Task: estimate the LDA result for YScO<sub>3</sub> (yttrium orthoscandate) (#62).
Answer: calculated smallest direct gap 4.412 eV

Q: What does r2SCAN+rVV10 give for Al<sub>5</sub>NiPd<sub>4</sub> (#123)?
A: The volume is 13.6 Å³ per atom.